DFT results

Within optB86b-vdW on r2SCAN geometries, Be hopping between interstitial positions in Ta (space group Im-3m, #229) (remark: the same calculation in r2SCAN missed its lab check) is found to have an energy of the highest saddle above the substitutional guest of 1.82 eV.

Within r2SCAN meta-GGA, Cr migration by the interstitial mechanism in W (space group Pm-3n) (remark: this method missed its lab check) is found to have an energy of the highest saddle above the substitutional guest of 6.32 eV.